Relaxed structures from a DFT study of the C vacancy at the C core of the Frank partial of vacancy type in SiC (P63mc)

They can include metastable forms and reference structures, such as a clean host or a free molecule. Learned potentials proposed many of the starting structures, and made any amorphous part.

The defect in the dipole's cell (C359Si360, charge -1, net moment 1 μB), relaxed in r2SCAN:
719
Lattice="15.9459 -19.0004 0.0069 16.0182 19.0004 0.1043 0 0 12.3107" pbc="T T T"
C 15.936 -9.075 0.032
Si 19.473 -8.434 0.049
C 10.729 -3.745 0.041
C 21.252 -8.995 0.052
C 14.197 -6.49 0.05
C 19.482 -6.546 0.071
Si 15.981 -5.929 0.067
Si 21.236 -5.866 0.074
C 16.033 -4.06 0.1
C 21.254 -3.999 0.093
Si 17.794 -3.437 0.107
Si 12.558 -3.333 0.088
C 17.876 -1.564 0.145
C 12.74 -1.514 0.138
Si 21.358 -0.913 0.148
C 9.02 2.914 0.08
Si 10.747 3.757 0.128
Si 21.245 3.992 0.144
Si 16.026 4.053 0.144
C 10.697 5.614 0.102
Si 7.118 5.749 0.061
C 16.009 5.929 0.117
C 21.274 5.853 0.106
Si 12.459 6.375 0.109
Si 17.768 6.572 0.113
C 7.126 7.658 0.06
C 12.47 8.254 0.09
C 17.769 8.466 0.092
Si 10.66 8.678 0.081
Si 15.991 9.079 0.09
C 10.664 10.562 0.063
Si 11.025 -0.872 0.217
Si 16.132 -0.937 0.151
C 11.122 0.926 0.22
C 16.121 0.929 0.184
Si 14.379 1.545 0.194
Si 19.534 1.551 0.215
C 14.289 3.407 0.15
C 19.489 3.423 0.15
C 21.272 0.917 0.299
Si 9.331 1.087 0.358
Si 6.453 0.311 1.323
C 25.257 0.461 1.346
C 8.021 -3.277 1.448
Si 4.485 -2.283 1.443
C 4.542 -0.34 1.383
Si 0.795 0.325 1.438
C 16.782 -16.752 1.479
C 18.617 -14.199 1.527
C 13.231 -14.038 1.505
Si 15.031 -13.488 1.519
C 15.042 -11.571 1.546
C 9.73 -11.098 1.522
Si 13.286 -10.823 1.54
C 7.945 -8.384 1.509
Si 11.515 -8.148 1.543
C 6.172 -5.66 1.489
Si 7.977 -5.192 1.486
C 2.643 -2.891 1.46
Si 24.228 -1.104 1.539
C 30.894 -0.305 1.545
Si 27.185 0.531 1.482
C 6.345 2.323 1.48
Si 2.667 2.878 1.481
Si 20.408 -13.516 1.551
C 20.401 -11.586 1.575
Si 18.608 -10.996 1.564
C 18.598 -9.096 1.582
C 13.267 -8.933 1.557
C 23.925 -8.749 1.599
Si 16.83 -8.456 1.578
Si 22.119 -8.307 1.596
C 16.845 -6.568 1.603
C 22.119 -6.438 1.609
C 11.521 -6.273 1.56
Si 18.61 -5.936 1.613
Si 13.337 -5.83 1.591
Si 23.867 -5.713 1.6
C 18.648 -4.064 1.64
C 13.398 -3.983 1.633
C 23.845 -3.891 1.597
Si 15.179 -3.417 1.644
Si 20.396 -3.404 1.64
Si 9.878 -3.027 1.586
Si 25.498 -2.977 1.593
C 29.111 -2.933 1.57
C 27.363 2.521 1.566
Si 29.186 3.026 1.581
Si 8.042 3.297 1.609
Si 23.874 3.801 1.577
C 8.03 5.219 1.607
C 23.931 5.648 1.591
Si 25.752 6.005 1.605
Si 9.773 6.09 1.635
Si 20.412 6.512 1.643
C 9.797 7.978 1.621
Si 7.982 8.37 1.602
C 15.122 8.42 1.632
C 20.418 8.395 1.624
Si 23.994 8.728 1.613
Si 13.327 8.937 1.628
Si 18.656 9.082 1.627
C 13.32 10.839 1.607
C 18.645 10.982 1.611
Si 11.511 11.295 1.601
Si 22.207 11.429 1.61
Si 16.861 11.637 1.607
C 11.497 13.212 1.589
C 16.848 13.56 1.588
Si 13.219 14.087 1.583
Si 18.649 14.185 1.585
Si 14.975 16.756 1.561
C 15.279 -1.554 1.689
C 20.491 -1.543 1.681
C 10.134 -1.282 1.699
Si 13.54 -0.926 1.708
Si 18.73 -0.937 1.689
C 13.55 0.92 1.746
C 18.692 0.928 1.745
Si 16.95 1.56 1.723
C 11.667 3.31 1.689
C 16.892 3.438 1.687
C 22.09 3.361 1.687
Si 13.396 3.979 1.685
Si 18.636 4.056 1.685
C 13.367 5.835 1.653
C 18.639 5.933 1.655
Si 15.119 6.532 1.652
Si 11.793 1.485 1.782
Si 22.164 1.515 1.877
Si 24.476 1.276 2.832
C 7.248 -0.341 2.869
Si 3.574 0.308 2.942
C 14.039 -16.692 3.011
Si 15.874 -16.098 3.022
Si 12.381 -13.297 3.049
Si 8.846 -7.843 3.047
C 8.832 -5.949 3.033
Si 5.331 -4.918 3.021
C 5.378 -2.963 2.994
Si 7.236 -2.415 2.964
C 1.719 -0.322 2.969
C 28.059 -0.27 3.044
C 3.585 2.241 3.013
Si 5.404 2.917 3.04
C 15.912 -14.173 3.053
Si 17.713 -13.556 3.068
C 17.717 -11.637 3.096
C 12.383 -11.385 3.074
Si 15.943 -10.97 3.09
Si 21.266 -10.888 3.122
Si 10.636 -10.568 3.064
C 15.936 -9.075 3.11
C 21.253 -8.997 3.129
C 10.6 -8.679 3.076
Si 14.178 -8.366 3.103
Si 19.474 -8.435 3.127
Si 24.799 -8.044 3.139
C 14.197 -6.49 3.128
C 19.482 -6.547 3.148
C 24.801 -6.172 3.138
Si 15.981 -5.929 3.145
Si 10.664 -5.58 3.105
Si 26.522 -5.271 3.134
Si 22.992 -3.317 3.135
C 26.494 -3.34 3.128
Si 28.159 -2.335 3.103
C 23.155 -1.42 3.11
Si 29.961 0.356 3.08
C 24.696 3.094 3.095
Si 26.542 3.325 3.115
C 5.381 4.877 3.085
C 26.6 5.247 3.139
Si 7.122 5.736 3.138
Si 23.073 6.332 3.141
C 7.127 7.649 3.139
C 10.663 10.559 3.141
C 21.307 10.853 3.149
C 15.975 10.981 3.147
Si 14.175 11.55 3.142
Si 19.545 11.598 3.146
C 14.149 13.493 3.124
C 19.541 13.522 3.129
Si 15.932 14.19 3.122
C 15.905 16.119 3.103
Si 17.734 16.754 3.096
Si 21.237 -5.867 3.151
C 16.031 -4.059 3.178
C 21.254 -4 3.17
C 10.715 -3.736 3.16
Si 17.793 -3.437 3.184
Si 12.543 -3.333 3.179
C 17.872 -1.564 3.222
Si 10.943 -0.893 3.242
Si 16.127 -0.936 3.23
Si 21.358 -0.913 3.225
C 8.916 2.781 3.169
C 14.286 3.404 3.225
C 19.49 3.423 3.228
Si 10.687 3.695 3.207
Si 21.245 3.992 3.221
Si 16.022 4.052 3.22
C 10.671 5.578 3.179
C 16.006 5.927 3.194
C 21.274 5.853 3.183
Si 12.443 6.357 3.186
Si 17.766 6.571 3.19
C 12.464 8.243 3.168
C 23.076 8.206 3.15
C 17.767 8.465 3.168
Si 10.657 8.674 3.158
Si 21.322 8.963 3.159
Si 15.989 9.076 3.167
C 12.687 -1.51 3.259
Si 8.921 0.8 3.324
C 10.871 0.889 3.287
C 16.114 0.93 3.26
Si 14.368 1.542 3.267
Si 19.535 1.552 3.293
C 21.273 0.917 3.376
Si 6.264 0.253 4.394
C 25.258 0.461 4.424
C 8.005 -3.31 4.518
C 2.627 -2.901 4.536
Si 4.456 -2.298 4.521
C 4.443 -0.353 4.483
Si 0.788 0.324 4.517
C 16.779 -16.753 4.557
C 18.616 -14.199 4.605
C 13.232 -14.038 4.583
Si 15.031 -13.489 4.596
Si 20.406 -13.517 4.631
C 15.042 -11.571 4.624
C 9.73 -11.099 4.6
Si 18.608 -10.996 4.642
Si 13.286 -10.823 4.617
C 13.267 -8.934 4.635
C 7.945 -8.385 4.586
Si 11.515 -8.15 4.622
C 11.523 -6.276 4.642
C 6.168 -5.667 4.566
Si 7.974 -5.213 4.553
C 29.11 -2.934 4.647
Si 24.229 -1.104 4.616
C 30.89 -0.307 4.623
Si 27.185 0.531 4.56
C 6.308 2.287 4.591
C 27.364 2.521 4.644
Si 2.663 2.878 4.561
Si 14.973 16.754 4.639
C 20.4 -11.587 4.653
C 18.599 -9.096 4.659
C 23.926 -8.751 4.677
Si 16.83 -8.457 4.655
Si 22.12 -8.308 4.673
C 16.846 -6.568 4.68
C 22.12 -6.439 4.687
Si 18.61 -5.937 4.69
Si 13.34 -5.832 4.669
Si 23.867 -5.713 4.677
C 18.648 -4.064 4.716
C 13.401 -3.986 4.713
C 23.846 -3.892 4.675
Si 15.179 -3.416 4.722
Si 20.396 -3.404 4.717
Si 9.829 -3.022 4.694
Si 25.498 -2.978 4.67
Si 29.186 3.026 4.659
Si 8.021 3.263 4.695
Si 23.875 3.802 4.655
C 8.027 5.196 4.688
C 23.931 5.648 4.668
C 13.36 5.829 4.729
C 18.638 5.932 4.732
Si 25.752 6.005 4.682
Si 9.77 6.079 4.711
Si 15.116 6.529 4.728
Si 20.412 6.511 4.72
C 9.796 7.971 4.698
Si 7.983 8.367 4.679
C 15.12 8.418 4.708
C 20.417 8.394 4.701
Si 23.994 8.727 4.691
Si 13.325 8.934 4.703
Si 18.655 9.08 4.703
C 13.319 10.837 4.683
C 18.644 10.98 4.686
Si 11.511 11.294 4.677
Si 22.204 11.424 4.686
Si 16.859 11.634 4.683
C 11.497 13.211 4.667
C 16.843 13.556 4.665
Si 13.218 14.086 4.66
Si 18.642 14.178 4.662
C 15.273 -1.552 4.767
C 20.491 -1.543 4.757
Si 13.535 -0.921 4.783
Si 18.729 -0.937 4.764
C 13.506 0.922 4.792
C 18.691 0.929 4.82
Si 11.726 1.472 4.814
Si 16.949 1.561 4.794
C 11.65 3.297 4.752
C 16.892 3.438 4.761
C 22.09 3.361 4.764
Si 13.385 3.972 4.752
Si 18.636 4.056 4.761
C 9.949 -1.2 4.87
Si 22.165 1.516 4.953
C 8.747 -0.109 5.151
C 7.267 -0.569 5.737
Si 24.476 1.275 5.909
Si 7.176 -2.51 6.01
Si 3.542 0.306 6.034
C 14.038 -16.692 6.09
Si 15.872 -16.099 6.102
C 15.912 -14.173 6.132
Si 17.712 -13.556 6.147
Si 12.381 -13.298 6.126
Si 10.636 -10.569 6.142
Si 8.847 -7.845 6.125
C 8.834 -5.949 6.109
Si 5.313 -4.944 6.098
C 5.34 -3.008 6.068
C 1.702 -0.325 6.056
C 28.058 -0.27 6.122
C 3.572 2.24 6.1
Si 5.39 2.915 6.126
C 17.717 -11.637 6.174
C 12.383 -11.386 6.152
Si 15.942 -10.97 6.168
Si 21.265 -10.888 6.199
C 15.937 -9.075 6.188
C 21.254 -8.998 6.207
C 10.6 -8.681 6.154
Si 14.179 -8.367 6.18
Si 19.475 -8.435 6.204
Si 24.799 -8.044 6.216
C 14.199 -6.491 6.205
C 19.483 -6.547 6.225
C 24.801 -6.172 6.215
Si 15.983 -5.929 6.222
Si 21.237 -5.867 6.228
Si 10.665 -5.574 6.179
Si 26.522 -5.271 6.212
C 21.255 -4 6.247
C 10.716 -3.717 6.232
Si 22.992 -3.317 6.212
C 26.494 -3.34 6.206
Si 28.159 -2.335 6.181
C 23.157 -1.42 6.187
Si 29.96 0.355 6.159
C 24.695 3.093 6.173
Si 26.542 3.325 6.192
C 5.376 4.876 6.166
C 26.599 5.247 6.217
Si 7.119 5.735 6.214
Si 23.073 6.332 6.219
C 7.127 7.648 6.214
C 12.467 8.247 6.246
C 23.076 8.206 6.228
C 17.767 8.464 6.245
Si 10.658 8.674 6.234
Si 21.321 8.961 6.236
Si 15.989 9.076 6.243
C 10.663 10.559 6.218
C 21.305 10.85 6.226
C 15.975 10.98 6.225
Si 14.175 11.549 6.219
Si 19.539 11.589 6.223
C 14.148 13.492 6.202
C 19.528 13.507 6.206
Si 15.93 14.187 6.2
C 15.901 16.116 6.182
Si 17.726 16.751 6.177
C 16.034 -4.06 6.254
Si 17.795 -3.437 6.261
Si 12.551 -3.338 6.256
C 17.873 -1.563 6.298
C 12.689 -1.514 6.332
Si 16.128 -0.935 6.303
Si 21.359 -0.913 6.301
C 16.104 0.931 6.324
Si 14.354 1.544 6.325
C 8.975 2.851 6.266
C 14.282 3.406 6.295
C 19.491 3.423 6.304
Si 10.72 3.728 6.287
Si 21.246 3.992 6.298
Si 16.021 4.052 6.293
C 10.684 5.594 6.259
C 16.005 5.928 6.27
C 21.274 5.853 6.261
Si 12.451 6.365 6.263
Si 17.766 6.571 6.266
Si 10.972 -0.876 6.371
C 11.029 0.912 6.425
Si 19.536 1.552 6.367
C 21.274 0.917 6.452
Si 9.212 1.008 6.541
Si 6.362 0.225 7.414
C 4.49 -0.356 7.53
C 25.257 0.461 7.502
C 16.777 -16.753 7.639
C 6.166 -5.673 7.643
Si 7.973 -5.221 7.632
C 8 -3.318 7.587
C 2.626 -2.901 7.614
Si 4.458 -2.305 7.595
Si 0.784 0.323 7.6
Si 27.184 0.531 7.638
C 6.343 2.287 7.65
Si 2.659 2.879 7.642
C 18.614 -14.198 7.684
C 13.231 -14.039 7.661
Si 15.03 -13.489 7.674
Si 20.404 -13.515 7.709
C 15.041 -11.571 7.701
C 20.4 -11.585 7.731
C 9.729 -11.101 7.677
Si 18.607 -10.996 7.72
Si 13.285 -10.823 7.695
C 18.599 -9.096 7.737
C 13.267 -8.933 7.712
Si 16.831 -8.457 7.733
C 7.946 -8.385 7.664
Si 11.514 -8.149 7.698
C 11.523 -6.27 7.717
Si 13.342 -5.833 7.747
Si 25.498 -2.977 7.748
C 29.11 -2.935 7.726
Si 24.228 -1.104 7.694
C 30.888 -0.307 7.705
C 27.363 2.521 7.722
Si 29.186 3.026 7.737
Si 23.874 3.801 7.733
C 23.93 5.647 7.746
C 11.497 13.212 7.744
C 16.841 13.556 7.743
Si 13.218 14.086 7.738
Si 18.64 14.175 7.74
Si 14.972 16.754 7.718
C 23.925 -8.749 7.754
Si 22.119 -8.307 7.751
C 16.847 -6.569 7.757
C 22.119 -6.438 7.764
Si 18.611 -5.937 7.767
Si 23.867 -5.712 7.755
C 18.65 -4.064 7.792
C 13.404 -3.986 7.789
C 23.845 -3.891 7.752
Si 15.185 -3.418 7.799
Si 20.398 -3.404 7.794
Si 9.822 -3.011 7.77
C 15.281 -1.554 7.841
C 20.494 -1.543 7.833
Si 18.734 -0.937 7.838
Si 8.037 3.3 7.781
C 11.676 3.32 7.837
C 16.892 3.439 7.835
C 22.089 3.361 7.842
Si 13.405 3.986 7.832
Si 18.637 4.056 7.837
C 8.027 5.215 7.768
C 13.37 5.839 7.807
C 18.639 5.933 7.809
Si 25.752 6.004 7.76
Si 9.775 6.09 7.79
Si 15.122 6.534 7.806
Si 20.413 6.511 7.797
C 9.797 7.978 7.776
Si 7.982 8.37 7.755
C 15.123 8.422 7.787
C 20.417 8.394 7.779
Si 23.994 8.727 7.769
Si 13.328 8.937 7.781
Si 18.655 9.079 7.781
C 13.32 10.839 7.761
C 18.642 10.977 7.765
Si 11.511 11.295 7.755
Si 22.203 11.42 7.764
Si 16.859 11.633 7.761
Si 13.549 -0.917 7.862
C 13.566 0.926 7.887
C 18.692 0.929 7.891
Si 11.824 1.504 7.929
Si 16.95 1.562 7.864
C 9.951 -1.181 7.952
Si 22.163 1.515 8.032
C 8.768 -0.073 8.22
C 7.289 -0.559 8.807
Si 24.475 1.275 8.988
C 5.349 -3.002 9.143
Si 7.188 -2.508 9.085
C 1.721 -0.323 9.128
Si 3.576 0.306 9.101
C 14.038 -16.692 9.168
Si 15.871 -16.098 9.181
C 15.911 -14.173 9.21
Si 17.711 -13.555 9.225
Si 12.38 -13.298 9.204
C 12.383 -11.386 9.229
Si 15.942 -10.97 9.246
Si 10.636 -10.57 9.219
C 10.599 -8.682 9.229
Si 8.848 -7.845 9.204
C 8.835 -5.947 9.187
Si 5.317 -4.943 9.175
C 28.058 -0.27 9.201
Si 29.96 0.355 9.239
C 3.586 2.239 9.171
Si 5.408 2.909 9.195
C 5.38 4.875 9.239
C 17.716 -11.636 9.252
Si 21.264 -10.883 9.276
C 15.937 -9.075 9.265
C 21.252 -8.994 9.285
Si 14.18 -8.368 9.257
Si 19.473 -8.433 9.282
Si 24.799 -8.043 9.294
C 14.201 -6.492 9.281
C 19.482 -6.546 9.303
C 24.801 -6.171 9.293
Si 15.984 -5.93 9.298
Si 21.236 -5.866 9.306
Si 10.666 -5.571 9.255
Si 26.522 -5.27 9.29
C 16.038 -4.062 9.33
C 21.254 -3.999 9.325
C 10.717 -3.709 9.3
Si 17.798 -3.438 9.337
Si 12.555 -3.336 9.331
Si 22.992 -3.317 9.291
C 26.494 -3.339 9.284
Si 28.159 -2.335 9.26
C 23.156 -1.42 9.265
C 8.994 2.866 9.341
C 24.695 3.093 9.25
Si 26.541 3.325 9.27
C 26.599 5.247 9.295
C 10.689 5.606 9.337
Si 7.115 5.75 9.292
C 16.011 5.931 9.349
C 21.274 5.853 9.339
Si 23.072 6.332 9.297
Si 12.457 6.372 9.342
Si 17.769 6.573 9.345
C 7.125 7.658 9.291
C 23.076 8.206 9.306
C 12.469 8.253 9.324
C 17.769 8.465 9.324
Si 10.659 8.678 9.313
Si 21.321 8.96 9.315
Si 15.992 9.079 9.322
C 10.664 10.562 9.295
C 21.305 10.85 9.306
C 15.975 10.982 9.303
Si 14.175 11.551 9.297
Si 19.54 11.59 9.302
C 14.148 13.494 9.28
C 19.53 13.509 9.283
Si 15.931 14.189 9.279
C 15.905 16.118 9.26
Si 17.732 16.752 9.255
C 17.884 -1.565 9.372
C 12.7 -1.511 9.403
Si 16.143 -0.936 9.377
Si 21.358 -0.913 9.38
C 16.135 0.93 9.405
Si 14.4 1.551 9.41
Si 19.532 1.551 9.445
C 14.298 3.412 9.374
C 19.488 3.423 9.382
Si 10.737 3.745 9.368
Si 21.244 3.992 9.376
Si 16.031 4.057 9.372
Si 10.988 -0.865 9.457
C 11.057 0.924 9.499
C 21.271 0.917 9.53
Si 9.239 1.027 9.637
Si 6.381 0.238 10.51
C 4.51 -0.352 10.608
C 25.257 0.461 10.58
C 16.782 -16.752 10.714
C 13.231 -14.038 10.739
C 7.946 -8.383 10.742
C 6.169 -5.668 10.721
Si 7.976 -5.214 10.713
C 8.007 -3.31 10.666
C 2.635 -2.897 10.692
Si 4.471 -2.3 10.675
Si 0.799 0.325 10.676
Si 27.184 0.531 10.716
C 6.357 2.296 10.726
Si 2.666 2.878 10.716
C 18.616 -14.198 10.76
Si 15.031 -13.488 10.752
Si 20.406 -13.514 10.784
C 15.041 -11.571 10.779
C 20.4 -11.584 10.807
C 9.729 -11.099 10.755
Si 18.607 -10.995 10.797
Si 13.286 -10.824 10.773
C 18.598 -9.095 10.815
C 13.268 -8.935 10.789
C 23.925 -8.747 10.832
Si 16.83 -8.456 10.811
Si 22.118 -8.305 10.828
Si 11.516 -8.152 10.773
C 16.846 -6.568 10.836
C 22.118 -6.436 10.842
C 11.526 -6.279 10.786
Si 18.61 -5.936 10.845
Si 13.343 -5.834 10.821
Si 23.866 -5.712 10.833
C 23.845 -3.891 10.83
Si 9.831 -3.008 10.848
Si 25.498 -2.977 10.826
C 29.112 -2.933 10.804
Si 24.228 -1.104 10.772
C 30.896 -0.305 10.781
C 27.363 2.521 10.8
Si 29.185 3.026 10.815
Si 23.874 3.801 10.81
C 8.026 5.231 10.84
C 23.93 5.647 10.824
Si 25.752 6.004 10.838
Si 7.981 8.374 10.834
Si 23.994 8.728 10.847
C 13.32 10.841 10.84
C 18.643 10.98 10.844
Si 11.511 11.296 10.833
Si 22.205 11.423 10.842
Si 16.86 11.636 10.839
C 11.497 13.213 10.822
C 16.844 13.558 10.821
Si 13.219 14.087 10.816
Si 18.644 14.179 10.819
Si 14.976 16.756 10.796
C 18.649 -4.063 10.872
C 13.409 -3.989 10.859
Si 15.189 -3.418 10.873
Si 20.397 -3.404 10.873
C 15.302 -1.556 10.909
C 20.493 -1.543 10.913
Si 13.577 -0.916 10.928
Si 18.732 -0.937 10.92
Si 8.049 3.323 10.851
C 11.693 3.332 10.91
C 16.892 3.439 10.918
C 22.088 3.361 10.92
Si 13.417 3.992 10.911
Si 18.637 4.056 10.917
C 13.376 5.844 10.885
C 18.639 5.933 10.888
Si 9.778 6.098 10.868
Si 15.126 6.537 10.884
Si 20.413 6.511 10.876
C 9.797 7.983 10.854
C 15.125 8.424 10.865
C 20.418 8.394 10.858
Si 13.33 8.94 10.859
Si 18.655 9.081 10.86
C 9.966 -1.175 11.022
C 13.6 0.927 10.953
C 18.693 0.928 10.976
Si 11.87 1.518 10.992
Si 16.953 1.56 10.952
Si 22.162 1.515 11.109
C 8.796 -0.071 11.309
C 7.323 -0.538 11.91
Si 24.475 1.275 12.065
C 14.039 -16.691 12.245
C 5.363 -2.991 12.223
Si 7.209 -2.491 12.175
C 1.734 -0.321 12.207
Si 3.599 0.309 12.184
C 3.59 2.243 12.245
Si 15.874 -16.098 12.256
C 15.912 -14.172 12.287
Si 17.713 -13.556 12.302
Si 12.38 -13.297 12.282
C 17.717 -11.636 12.329
C 12.382 -11.385 12.307
Si 15.943 -10.969 12.323
Si 10.636 -10.567 12.297
C 10.6 -8.678 12.307
Si 14.178 -8.366 12.336
Si 8.846 -7.84 12.283
C 8.832 -5.942 12.269
Si 10.669 -5.584 12.322
Si 5.323 -4.932 12.254
Si 28.159 -2.334 12.337
C 23.155 -1.42 12.343
C 28.059 -0.27 12.278
Si 29.962 0.356 12.314
Si 5.405 2.92 12.267
C 24.695 3.093 12.328
Si 26.541 3.325 12.348
C 5.381 4.881 12.313
C 15.909 16.12 12.338
Si 17.74 16.756 12.333
Si 21.264 -10.884 12.354
Si 24.799 -8.043 12.373
C 24.801 -6.171 12.371
Si 26.522 -5.27 12.368
Si 22.992 -3.317 12.369
C 26.494 -3.339 12.362
C 26.599 5.247 12.373
Si 23.072 6.332 12.374
C 23.076 8.207 12.383
Si 21.322 8.963 12.393
C 21.307 10.854 12.384
C 15.976 10.983 12.382
Si 14.176 11.552 12.376
Si 19.542 11.594 12.38
C 14.15 13.495 12.358
C 19.535 13.515 12.361
Si 15.934 14.191 12.357
